[r2SCAN+rVV10//rev-vdW-DF2] Si₃H₈* dissociation to SiH₃SiH₂SiH₂* + H* over the Ru/Si-terminated CsCl-type RuSi(110) slab (remark: not checked against measurements; an adsorbate has partly split): reaction energy (each species adsorbed separately) = 0.22 eV
[GGA-PBEsol] CuAu-I ordered InGaAs₂, Li interstitial migration, an ordered alloy, path: the lowest for long-range travel within one plane, charge +1 (remark: not checked against measurements): migration barrier = 0.48 eV
[r²SCAN] Fe-substituted polar orthorhombic ZrO₂ with Fe on 12.5% of cation sites and 3.12% of the O sites vacant to compensate it, zero external stress, single Zr₂₈Fe₄O₆₂ SQS cell, concerted ferroelectric switching by O migration across the cation layers via Pbcm (remark: not checked against measurements; includes an atom's hop to another site; an electronic state is unsure): switching barrier = 134.1 meV per formula unit, energy of the reversed state relative to the start, with the dopants left in place = 22.2 meV per formula unit, spontaneous polarization (half the charge switched along c) = 74.3 μC/cm²
[HSE06-D3(BJ)//r2SCAN+rVV10] Si(001)-(2×1) with all other surface sites capped by H, reaction Cl* + H* → HCl(g) (recombinative desorption; both atoms leave one Si atom) with both atoms from the first of two neighbouring top atoms that aren't dimerised (SiH-Cl and SiH-H), slab model with a 2.36 nm² lateral cell (remark: r2SCAN+rVV10 missed its lab check on barriers): activation barrier = 2.69 eV, reverse barrier (from the adsorbed products) = 0.55 eV
[transition-state theory on r2SCAN-D4//PBE0-D3(BJ)] the gas-phase reaction AlH2(NHtBu) → AlH2(NH2) + Me2C=CH2 (remark: not checked against measurements): log10 of the high-pressure rate constant in s⁻¹ (200 °C) = -19.5, log10 of the high-pressure rate constant in s⁻¹ (300 °C) = -13.7, log10 of the high-pressure rate constant in s⁻¹ (400 °C) = -9.6
[detailed balance with unit sticking on optB88-vdW//rev-vdW-DF2] I2 adsorbate on γ-phase TiAl(110) with Al termination (remark: the same calculation in rev-vdW-DF2 missed its lab check on binding energies): log10 of the desorption rate constant in s⁻¹ (200 °C) = 1.7, log10 of the desorption rate constant in s⁻¹ (300 °C) = 4.0, log10 of the desorption rate constant in s⁻¹ (400 °C) = 5.6
[transition-state theory on rev-vdW-DF2//r2SCAN+rVV10] HfF₄(100) with a single HfF₄ unit added, ligand transfer F* + Si(CH3)4 → CH3* + SiF(CH3)3, which hands CH3 to the added Hf atom (originally bonded to 6 F), periodic surface cell, 1.52 nm² in area (remark: r2SCAN+rVV10 missed its lab check on barriers): log10 of the rate constant of crossing the barrier in s⁻¹ (from the adsorbed state, 150 °C) = -4.8, log10 of the rate constant of crossing the barrier in s⁻¹ (from the adsorbed state, 250 °C) = -1.5, log10 of the rate constant of crossing the barrier in s⁻¹ (from the adsorbed state, 350 °C) = 0.7
[RPBE//rev-vdW-DF2] Ir(CH₂CHCH₂)₂(CH₂CHCH) adsorbed on Si-terminated IrSi(011) (axes b < a < c) (remark: the same calculation in rev-vdW-DF2 missed its lab check): formation energy (against Ir(s), CH4(g) and H2(g)) = 10.90 eV
[ωB97M-V//ωB97X-D3(BJ)] reactant complex of the gas-phase abstraction Co(tmeda)Cl2 + CH3 → Co(tmeda)Cl + CH3Cl, triplet; tmeda: tetramethylethylenediamine (remark: not checked against measurements; spin-contaminated): enthalpy at 298 K relative to the separated reactants = -42.0 kJ/mol
[r2SCAN on HSE06 geometries] monoclinic hafnium dioxide in P2₁/c, complex formed by an O monovacancy and Hf-site Al, charge 0, spin 1/2, on the O site with 3 Hf at a mean 2.08 Å, about C1 symmetry, nucleus: Hf with 6 O at 2.03 to 2.25 Å, 3.41 Å from the atom with the most spin: net spin on the atom (in its Voronoi cell) = 0.234 electrons
[r2SCAN on HSE06 geometries] wurtzite zinc(II) oxide, complex formed by a Zn monovacancy and Zn-site Si, charge +1, spin 1/2, about C1 symmetry, nucleus: Si with 4 O at 1.62 to 1.67 Å, part of the defect, 5.28 Å from the atom with the most spin: net spin on the atom (in its Voronoi cell) = 0.000 electrons
[r2SCAN+rVV10//rev-vdW-DF2] bond scission of adsorbed CCHCHCHC that gives CHCHC* and CHC* on the Si-terminated (110) surface of Mo₃Si (remark: the same calculation in rev-vdW-DF2 missed its lab check): activation barrier from the adsorbed reactant = 1.17 eV
[ωB97M(2)//PBE0-D3(BJ)] gas-phase reaction Si(CH3)3(OC(CH3)(CHC(CH3)(O))) → Si(CH3)3(OH) + CH3C(O)CHCCH2 (remark: not checked against measurements): reaction enthalpy at 298 K = 126.8 kJ/mol
[r²SCAN] glassy Ga₂O₃, O atom (bonded to 3 Ga; 2.40 Å from the defect) at interstitial H (charge -1; as H on metal; nearest metals Ga at 1.5 Å, Ga at 2.9 Å, Ga at 2.9 Å, Ga at 3.0 Å and Ga at 3.3 Å) (remark: such values missed their lab check; a learned potential made the glass; usually not the lowest form at this charge): quadrupole coupling C_Q of ¹⁷O = 5.75 MHz, field-gradient asymmetry η = 0.44
[DD-PBE0 on HSE06 geometries] monoclinic ZrO2 in P21/c, C on O's site next to interstitial H, charge 0, spin 1/2, on the O site with 3 Zr at a mean 2.09 Å, about C1 symmetry, nucleus: Zr with 6 O at 2.04 to 2.29 Å and 1 C at 2.33 Å, 2.33 Å from the atom with the most spin (remark: this charge is never the stable one; the isotropic part is numerically unsure by about 3 MHz; the isotropic part lacks core polarization): isotropic ⁹¹Zr hyperfine coupling a = -39.0 MHz
[r²SCAN] low-density non-crystalline InGaZnO₄ (mass density 4.75 g/cm³), O atom (bonded to 1 In and 2 Ga at 1.86 to 2.28 Å), melt-quench model no. 2, without defects (remark: such values missed their lab check; a learned potential made the glass): quadrupole coupling C_Q of ¹⁷O = 6.33 MHz, field-gradient asymmetry η = 0.10